Relaxed structures from a DFT study of Os on Ir's site at the 1/2⟨110⟩ 60° dislocation in Ir (Fm-3m)

They can include metastable forms and reference structures, such as a clean host or a free molecule. Learned potentials proposed many of the starting structures, and made any amorphous part.

The defect in the dipole's cell (Ir629Os), relaxed in PBEsol with the first 420 atoms held:
630
Lattice="41.2196 0 -0.6772 1.2199 26.5685 0.7014 0 0 8.1259" pbc="T T T"
Ir 29.19 1.041 -0.292
Ir 24.336 1.26 -0.314
Ir 35.643 3.057 -0.193
Ir 30.854 3.17 -0.224
Ir 26.027 3.374 -0.24
Ir 32.51 5.323 -0.163
Ir 27.737 5.492 -0.171
Ir 22.82 5.698 -0.175
Ir 40.429 3.069 -0.131
Ir 37.247 5.254 -0.142
Ir 34.148 7.5 -0.118
Ir 38.822 7.468 -0.115
Ir 29.502 7.641 -0.119
Ir 24.94 7.872 -0.109
Ir 20.484 8.04 -0.073
Ir 31.114 9.81 -0.072
Ir 26.536 10.019 -0.053
Ir 16.011 7.983 0.024
Ir 21.998 10.23 -0.01
Ir 28.119 12.183 -0.007
Ir 23.564 12.403 0.025
Ir 17.475 10.246 0.074
Ir 19.005 12.484 0.07
Ir 25.146 14.57 0.064
Ir 15.953 14.682 0.139
Ir 20.551 14.695 0.09
Ir 26.728 16.74 0.107
Ir 22.118 16.889 0.12
Ir 12.946 10.178 0.213
Ir 14.444 12.432 0.158
Ir 11.351 14.57 0.23
Ir 28.342 18.902 0.157
Ir 23.715 19.074 0.159
Ir 25.382 21.24 0.206
Ir 11.497 7.925 0.259
Ir 9.859 12.287 0.304
Ir 27.056 23.379 0.269
Ir 28.732 25.497 0.338
Ir 23.893 25.694 0.313
Ir 8.376 9.992 0.387
Ir 2.274 7.549 0.544
Ir 6.922 7.704 0.468
Ir 3.997 3.19 0.607
Ir 0.762 5.301 0.563
Ir 5.506 5.436 0.586
Ir 7.292 1.122 0.678
Ir 8.803 3.365 0.669
Ir 10.305 5.602 0.677
Ir 12.145 1.304 0.775
Ir 17.028 1.386 0.948
Ir 13.699 3.519 0.879
Ir 21.9 1.357 1.022
Ir 18.641 3.585 1.041
Ir 31.609 0.943 1.074
Ir 26.766 1.15 1.052
Ir 33.252 3.097 1.143
Ir 28.447 3.265 1.122
Ir 23.597 3.489 1.104
Ir 15.245 5.711 1.092
Ir 38.034 3.048 1.187
Ir 34.88 5.274 1.2
Ir 39.614 5.263 1.228
Ir 30.131 5.398 1.186
Ir 25.317 5.599 1.183
Ir 20.22 5.746 1.175
Ir 36.484 7.469 1.239
Ir 41.159 7.496 1.235
Ir 31.819 7.558 1.235
Ir 27.206 7.746 1.238
Ir 18.258 8.008 1.315
Ir 22.705 7.995 1.259
Ir 28.818 9.905 1.289
Ir 24.265 10.141 1.319
Ir 30.401 12.073 1.334
Ir 19.733 10.259 1.379
Ir 25.842 12.299 1.363
Ir 21.284 12.469 1.398
Ir 27.432 14.466 1.405
Ir 22.851 14.649 1.43
Ir 6.988 25.452 1.382
Ir 13.752 7.978 1.495
Ir 15.216 10.219 1.49
Ir 16.726 12.467 1.462
Ir 13.652 14.636 1.533
Ir 18.251 14.704 1.465
Ir 24.428 16.827 1.468
Ir 15.171 16.891 1.512
Ir 19.802 16.921 1.481
Ir 12.038 19.034 1.535
Ir 26.037 19 1.513
Ir 16.707 19.131 1.51
Ir 21.382 19.122 1.511
Ir 13.537 21.285 1.504
Ir 18.272 21.353 1.531
Ir 10.291 23.387 1.456
Ir 15.081 23.522 1.514
Ir 11.82 25.629 1.454
Ir 12.154 12.372 1.579
Ir 9.054 14.484 1.645
Ir 10.546 16.768 1.584
Ir 27.77 21.151 1.564
Ir 23.007 21.306 1.554
Ir 29.471 23.274 1.63
Ir 24.653 23.467 1.613
Ir 19.867 23.557 1.579
Ir 16.652 25.742 1.564
Ir 21.483 25.749 1.647
Ir 9.222 7.81 1.74
Ir 10.664 10.097 1.656
Ir 7.565 12.187 1.735
Ir 26.309 25.604 1.682
Ir 6.079 9.893 1.807
Ir 1.602 3.119 1.934
Ir 3.131 5.362 1.928
Ir 4.603 7.618 1.871
Ir 4.875 1.031 1.997
Ir 6.399 3.274 1.99
Ir 7.892 5.521 1.958
Ir 9.719 1.218 2.072
Ir 11.224 3.461 2.081
Ir 14.583 1.353 2.225
Ir 19.468 1.397 2.347
Ir 16.165 3.555 2.34
Ir 12.782 5.647 2.277
Ir 29.19 1.041 2.416
Ir 24.336 1.26 2.395
Ir 21.138 3.581 2.435
Ir 35.643 3.057 2.515
Ir 30.854 3.17 2.485
Ir 26.027 3.374 2.469
Ir 32.51 5.323 2.546
Ir 27.737 5.492 2.538
Ir 17.706 5.741 2.507
Ir 22.82 5.698 2.534
Ir 40.429 3.069 2.577
Ir 37.247 5.254 2.567
Ir 34.148 7.5 2.59
Ir 38.822 7.468 2.594
Ir 29.502 7.641 2.589
Ir 24.94 7.872 2.6
Ir 20.484 8.04 2.636
Ir 31.114 9.81 2.636
Ir 16.011 7.983 2.732
Ir 26.536 10.019 2.656
Ir 21.998 10.23 2.698
Ir 28.119 12.183 2.702
Ir 23.564 12.403 2.733
Ir 17.475 10.246 2.783
Ir 19.005 12.484 2.778
Ir 25.146 14.57 2.772
Ir 15.953 14.682 2.848
Ir 20.551 14.695 2.799
Ir 26.728 16.74 2.816
Ir 17.486 16.921 2.847
Ir 22.118 16.889 2.828
Ir 11.166 21.22 2.848
Ir 12.688 23.464 2.837
Ir 9.407 25.544 2.772
Ir 12.946 10.178 2.922
Ir 14.444 12.432 2.867
Ir 11.351 14.57 2.938
Ir 12.857 16.839 2.896
Ir 28.342 18.902 2.866
Ir 9.711 18.96 2.923
Ir 14.371 19.093 2.871
Ir 19.045 19.142 2.863
Ir 23.715 19.074 2.867
Ir 25.382 21.24 2.915
Ir 15.905 21.333 2.87
Ir 20.639 21.343 2.898
Ir 17.475 23.554 2.904
Ir 14.233 25.7 2.857
Ir 11.497 7.925 2.968
Ir 9.859 12.287 3.013
Ir 27.056 23.379 2.977
Ir 22.258 23.529 2.953
Ir 28.732 25.497 3.046
Ir 23.893 25.694 3.022
Ir 19.07 25.762 2.969
Ir 8.376 9.992 3.096
Ir 6.922 7.704 3.177
Ir 3.997 3.19 3.316
Ir 0.762 5.301 3.272
Ir 5.506 5.436 3.295
Ir 2.274 7.549 3.253
Ir 7.292 1.122 3.386
Ir 8.803 3.365 3.377
Ir 10.305 5.602 3.386
Ir 12.145 1.304 3.484
Ir 13.699 3.519 3.587
Ir 17.028 1.386 3.657
Ir 21.9 1.357 3.731
Ir 18.641 3.585 3.749
Ir 31.609 0.943 3.783
Ir 26.766 1.15 3.761
Ir 28.447 3.265 3.831
Ir 23.597 3.489 3.813
Ir 15.245 5.711 3.801
Ir 38.034 3.048 3.895
Ir 33.252 3.097 3.852
Ir 34.88 5.274 3.908
Ir 39.614 5.263 3.937
Ir 30.131 5.398 3.894
Ir 25.317 5.599 3.892
Ir 20.22 5.746 3.883
Ir 36.484 7.469 3.947
Ir 41.159 7.496 3.944
Ir 31.819 7.558 3.943
Ir 27.206 7.746 3.947
Ir 18.258 8.008 4.023
Ir 22.705 7.995 3.968
Ir 28.818 9.905 3.998
Ir 24.265 10.141 4.028
Ir 30.401 12.073 4.043
Ir 19.733 10.259 4.088
Ir 25.842 12.299 4.071
Ir 21.284 12.469 4.106
Ir 27.432 14.466 4.114
Ir 22.851 14.649 4.139
Ir 6.988 25.452 4.091
Ir 13.752 7.978 4.203
Ir 15.216 10.219 4.199
Ir 16.726 12.467 4.17
Ir 13.652 14.636 4.241
Ir 18.251 14.704 4.174
Ir 24.428 16.827 4.177
Ir 15.171 16.891 4.221
Ir 19.802 16.921 4.19
Ir 12.038 19.034 4.244
Ir 26.037 19 4.222
Ir 16.707 19.132 4.218
Ir 21.382 19.122 4.219
Ir 13.537 21.285 4.213
Ir 18.272 21.353 4.239
Ir 10.291 23.387 4.164
Ir 15.081 23.522 4.222
Ir 11.82 25.629 4.163
Ir 12.154 12.372 4.288
Ir 10.546 16.768 4.292
Ir 27.77 21.151 4.273
Ir 23.007 21.306 4.263
Ir 29.471 23.274 4.339
Ir 24.653 23.467 4.322
Ir 19.867 23.557 4.287
Ir 16.652 25.742 4.273
Ir 9.222 7.81 4.449
Ir 10.664 10.097 4.365
Ir 7.565 12.187 4.444
Ir 9.054 14.484 4.353
Ir 26.309 25.604 4.39
Ir 21.483 25.749 4.355
Ir 6.079 9.893 4.516
Ir 1.602 3.119 4.642
Ir 3.131 5.362 4.637
Ir 4.603 7.618 4.579
Ir 4.875 1.031 4.705
Ir 6.399 3.274 4.699
Ir 7.892 5.521 4.667
Ir 9.719 1.218 4.78
Ir 11.224 3.461 4.79
Ir 14.583 1.353 4.933
Ir 16.165 3.555 5.048
Ir 12.782 5.647 4.985
Ir 29.19 1.041 5.125
Ir 24.336 1.26 5.103
Ir 19.468 1.397 5.056
Ir 21.138 3.581 5.144
Ir 35.643 3.057 5.224
Ir 30.854 3.17 5.194
Ir 26.027 3.374 5.178
Ir 27.737 5.492 5.246
Ir 17.706 5.741 5.216
Ir 22.82 5.698 5.243
Ir 40.429 3.069 5.286
Ir 32.51 5.323 5.254
Ir 37.247 5.254 5.275
Ir 34.148 7.5 5.299
Ir 38.822 7.468 5.302
Ir 29.502 7.641 5.298
Ir 24.94 7.872 5.308
Ir 20.484 8.04 5.344
Ir 31.114 9.81 5.345
Ir 16.011 7.983 5.441
Ir 26.536 10.019 5.365
Ir 21.998 10.23 5.407
Ir 28.119 12.183 5.411
Ir 23.564 12.403 5.442
Ir 17.475 10.246 5.492
Ir 19.005 12.484 5.487
Ir 25.146 14.57 5.481
Ir 20.551 14.695 5.508
Ir 26.728 16.74 5.525
Ir 22.118 16.889 5.537
Ir 12.688 23.464 5.546
Ir 9.407 25.544 5.481
Ir 12.946 10.178 5.63
Ir 14.444 12.432 5.576
Ir 11.351 14.57 5.647
Ir 15.953 14.682 5.556
Ir 12.857 16.839 5.605
Ir 17.486 16.921 5.556
Ir 28.342 18.902 5.574
Ir 9.711 18.96 5.631
Ir 14.371 19.093 5.58
Ir 19.045 19.142 5.572
Ir 23.715 19.074 5.576
Ir 11.166 21.22 5.557
Ir 25.382 21.24 5.623
Ir 15.905 21.333 5.579
Ir 20.639 21.343 5.607
Ir 17.475 23.554 5.613
Ir 14.233 25.7 5.565
Ir 11.497 7.925 5.676
Ir 9.859 12.287 5.722
Ir 27.056 23.379 5.686
Ir 22.258 23.529 5.662
Ir 23.893 25.694 5.73
Ir 19.07 25.762 5.678
Ir 8.376 9.992 5.804
Ir 28.732 25.497 5.755
Ir 6.922 7.704 5.885
Ir 3.997 3.19 6.024
Ir 0.762 5.301 5.981
Ir 5.506 5.436 6.003
Ir 2.274 7.549 5.961
Ir 7.292 1.122 6.095
Ir 8.803 3.365 6.086
Ir 10.305 5.602 6.094
Ir 12.145 1.304 6.192
Ir 13.699 3.519 6.296
Ir 17.028 1.386 6.366
Ir 21.9 1.357 6.439
Ir 31.609 0.943 6.492
Ir 26.766 1.15 6.47
Ir 28.447 3.265 6.539
Ir 23.597 3.489 6.521
Ir 18.641 3.585 6.458
Ir 15.245 5.711 6.509
Ir 38.034 3.048 6.604
Ir 33.252 3.097 6.561
Ir 34.88 5.274 6.617
Ir 39.614 5.263 6.645
Ir 30.131 5.398 6.603
Ir 25.317 5.599 6.6
Ir 20.22 5.746 6.592
Ir 36.484 7.469 6.656
Ir 41.159 7.496 6.652
Ir 31.819 7.558 6.652
Ir 27.206 7.746 6.655
Ir 18.258 8.008 6.732
Ir 22.705 7.995 6.677
Ir 28.818 9.905 6.707
Ir 24.265 10.141 6.737
Ir 19.733 10.259 6.796
Ir 30.401 12.073 6.752
Ir 25.842 12.299 6.78
Ir 21.284 12.469 6.815
Ir 27.432 14.466 6.823
Ir 22.851 14.649 6.848
Ir 6.988 25.452 6.799
Ir 13.752 7.978 6.912
Ir 15.216 10.219 6.908
Ir 16.726 12.467 6.879
Ir 18.251 14.704 6.882
Ir 24.428 16.827 6.886
Ir 15.171 16.891 6.929
Ir 19.802 16.921 6.899
Ir 26.037 19 6.931
Ir 16.707 19.132 6.927
Ir 21.382 19.122 6.928
Ir 13.537 21.285 6.922
Ir 18.272 21.353 6.948
Ir 10.291 23.387 6.873
Ir 15.081 23.522 6.931
Ir 11.82 25.629 6.871
Ir 12.154 12.372 6.997
Ir 13.652 14.636 6.95
Ir 10.546 16.768 7.001
Ir 12.038 19.034 6.952
Ir 27.77 21.151 6.981
Ir 23.007 21.306 6.971
Ir 29.471 23.274 7.048
Ir 24.653 23.467 7.03
Ir 19.867 23.557 6.996
Ir 16.652 25.742 6.982
Ir 10.664 10.097 7.074
Ir 9.054 14.484 7.062
Ir 26.309 25.604 7.099
Ir 21.483 25.749 7.064
Ir 9.222 7.81 7.158
Ir 6.079 9.893 7.224
Ir 7.565 12.187 7.153
Ir 3.131 5.362 7.346
Ir 4.603 7.618 7.288
Ir 4.875 1.031 7.414
Ir 1.602 3.119 7.351
Ir 6.399 3.274 7.407
Ir 7.892 5.521 7.376
Ir 9.719 1.218 7.489
Ir 11.224 3.461 7.498
Ir 14.583 1.353 7.642
Ir 12.782 5.647 7.694
Ir 19.468 1.397 7.765
Ir 16.165 3.555 7.757
Ir 21.138 3.581 7.852
Ir 17.706 5.741 7.925
Ir 9.407 25.544 8.19
Ir 12.857 16.839 8.313
Ir 17.486 16.921 8.265
Ir 9.711 18.96 8.34
Ir 14.371 19.093 8.289
Ir 19.045 19.142 8.28
Ir 11.166 21.22 8.266
Ir 15.905 21.333 8.287
Ir 20.639 21.343 8.316
Ir 12.688 23.464 8.254
Ir 17.475 23.554 8.321
Ir 14.233 25.7 8.274
Ir 22.258 23.529 8.371
Ir 19.07 25.762 8.387
Ir 34.02 0.874 -0.262
Ir 38.848 0.855 -0.193
Ir 35.735 9.694 -0.085
Ir 40.366 9.702 -0.109
Ir 37.293 11.904 -0.063
Ir 40.334 16.405 -0.058
Ir 32.692 11.983 -0.032
Ir 38.825 14.139 -0.05
Ir 34.265 14.158 0.004
Ir 29.71 14.351 0.037
Ir 35.823 16.355 0.032
Ir 41.802 18.635 -0.041
Ir 31.288 16.51 0.082
Ir 37.308 18.584 0.097
Ir 32.863 18.65 0.141
Ir 35.221 20.875 0.218
Ir 40.244 20.867 0.248
Ir 30.177 21.048 0.21
Ir 36.838 23.014 0.338
Ir 31.898 23.159 0.285
Ir 5.27 12.09 0.448
Ir 6.76 14.384 0.362
Ir 3.664 16.477 0.447
Ir 38.462 25.213 0.423
Ir 33.595 25.281 0.364
Ir 3.773 9.811 0.504
Ir 2.17 14.213 0.519
Ir 41.777 23.071 0.457
Ir 2.462 0.949 0.603
Ir 0.67 11.954 0.555
Ir 36.431 0.846 1.118
Ir 33.422 9.739 1.276
Ir 38.051 9.684 1.26
Ir 34.992 11.925 1.309
Ir 39.59 11.917 1.267
Ir 36.542 14.119 1.336
Ir 41.103 14.166 1.257
Ir 38.087 16.375 1.343
Ir 3.975 20.986 1.339
Ir 2.132 25.277 1.269
Ir 31.986 14.238 1.376
Ir 33.556 16.403 1.415
Os 39.543 18.641 1.409
Ir 5.482 23.21 1.388
Ir 29.014 16.632 1.452
Ir 35.083 18.574 1.478
Ir 30.619 18.785 1.506
Ir 8.788 21.142 1.481
Ir 7.399 18.868 1.628
Ir 37.783 20.843 1.577
Ir 32.638 20.94 1.566
Ir 5.951 16.577 1.712
Ir 39.315 23.044 1.735
Ir 34.344 23.051 1.657
Ir 36.027 25.219 1.742
Ir 31.159 25.386 1.703
Ir 4.465 14.287 1.796
Ir 40.908 25.24 1.839
Ir 0.048 0.886 1.903
Ir 1.461 9.747 1.896
Ir 2.971 12.012 1.861
Ir 1.388 16.411 1.89
Ir 2.844 18.652 1.851
Ir 34.02 0.874 2.446
Ir 1.486 20.936 2.411
Ir 38.849 0.855 2.515
Ir 35.735 9.694 2.624
Ir 40.366 9.703 2.598
Ir 37.293 11.904 2.646
Ir 40.338 16.401 2.633
Ir 32.692 11.983 2.677
Ir 38.825 14.14 2.655
Ir 34.265 14.157 2.714
Ir 29.71 14.351 2.745
Ir 35.822 16.352 2.738
Ir 41.804 18.632 2.656
Ir 3.045 23.115 2.663
Ir 4.559 25.355 2.692
Ir 31.288 16.509 2.79
Ir 32.862 18.649 2.849
Ir 37.309 18.575 2.799
Ir 6.395 21.056 2.806
Ir 7.888 23.302 2.78
Ir 35.227 20.874 2.923
Ir 30.177 21.048 2.919
Ir 8.243 16.68 2.994
Ir 40.233 20.867 2.961
Ir 36.833 23.018 3.044
Ir 31.898 23.159 2.994
Ir 6.76 14.384 3.07
Ir 5.107 18.754 3.081
Ir 38.463 25.214 3.131
Ir 33.595 25.282 3.072
Ir 3.773 9.812 3.212
Ir 5.27 12.09 3.157
Ir 2.17 14.213 3.228
Ir 3.664 16.478 3.157
Ir 41.774 23.07 3.16
Ir 2.462 0.948 3.311
Ir 0.67 11.955 3.262
Ir 36.432 0.846 3.826
Ir 33.421 9.737 3.985
Ir 38.051 9.683 3.969
Ir 34.992 11.925 4.018
Ir 39.59 11.917 3.975
Ir 36.546 14.125 4.044
Ir 41.105 14.157 3.969
Ir 3.969 20.986 4.047
Ir 2.131 25.277 3.978
Ir 31.986 14.239 4.085
Ir 33.556 16.404 4.124
Ir 38.081 16.352 4.054
Ir 39.551 18.61 4.089
Ir 5.481 23.209 4.097
Ir 29.014 16.632 4.16
Ir 35.082 18.579 4.192
Ir 30.619 18.785 4.216
Ir 8.788 21.142 4.19
Ir 7.398 18.868 4.337
Ir 32.641 20.94 4.275
Ir 37.766 20.86 4.29
Ir 5.951 16.577 4.421
Ir 39.314 23.04 4.442
Ir 34.342 23.053 4.365
Ir 31.159 25.387 4.411
Ir 4.466 14.286 4.504
Ir 36.026 25.22 4.451
Ir 40.907 25.24 4.548
Ir 0.048 0.886 4.612
Ir 1.46 9.749 4.605
Ir 2.972 12.012 4.57
Ir 1.384 16.413 4.6
Ir 2.845 18.653 4.564
Ir 1.47 20.933 5.117
Ir 34.02 0.873 5.155
Ir 38.849 0.854 5.224
Ir 35.735 9.694 5.333
Ir 40.365 9.702 5.308
Ir 40.341 16.381 5.35
Ir 37.292 11.903 5.355
Ir 32.693 11.983 5.385
Ir 38.825 14.135 5.367
Ir 34.266 14.158 5.421
Ir 35.822 16.356 5.448
Ir 41.801 18.631 5.374
Ir 3.043 23.112 5.371
Ir 4.558 25.355 5.401
Ir 29.709 14.351 5.454
Ir 31.288 16.509 5.5
Ir 37.314 18.58 5.507
Ir 6.396 21.056 5.514
Ir 7.888 23.301 5.489
Ir 32.86 18.649 5.559
Ir 35.22 20.877 5.634
Ir 30.178 21.049 5.628
Ir 8.244 16.68 5.703
Ir 40.23 20.877 5.669
Ir 31.897 23.159 5.702
Ir 6.76 14.384 5.779
Ir 5.108 18.754 5.79
Ir 36.831 23.019 5.753
Ir 38.462 25.215 5.84
Ir 33.594 25.281 5.781
Ir 3.773 9.811 5.921
Ir 5.27 12.09 5.865
Ir 2.171 14.213 5.936
Ir 3.664 16.475 5.865
Ir 41.772 23.071 5.872
Ir 2.462 0.949 6.02
Ir 0.671 11.951 5.972
Ir 36.432 0.846 6.535
Ir 33.421 9.737 6.693
Ir 38.051 9.682 6.677
Ir 34.992 11.925 6.727
Ir 39.59 11.916 6.685
Ir 41.105 14.158 6.673
Ir 2.13 25.276 6.687
Ir 36.546 14.127 6.754
Ir 31.986 14.239 6.793
Ir 33.556 16.403 6.832
Ir 38.083 16.357 6.756
Ir 39.542 18.635 6.84
Ir 3.975 20.986 6.758
Ir 5.482 23.21 6.806
Ir 29.014 16.632 6.869
Ir 35.084 18.576 6.888
Ir 30.619 18.785 6.923
Ir 8.789 21.142 6.898
Ir 7.398 18.869 7.044
Ir 32.639 20.94 6.984
Ir 37.758 20.86 6.993
Ir 5.951 16.577 7.129
Ir 34.341 23.052 7.075
Ir 31.159 25.386 7.12
Ir 4.466 14.286 7.213
Ir 39.312 23.038 7.151
Ir 36.026 25.218 7.16
Ir 0.048 0.886 7.32
Ir 1.46 9.749 7.313
Ir 2.971 12.012 7.279
Ir 1.383 16.413 7.309
Ir 2.848 18.651 7.264
Ir 40.906 25.239 7.257
Ir 1.478 20.933 7.824
Ir 3.045 23.113 8.079
Ir 4.558 25.355 8.109
Ir 6.395 21.056 8.223
Ir 7.888 23.301 8.197
Ir 8.244 16.68 8.411
Ir 5.108 18.754 8.5
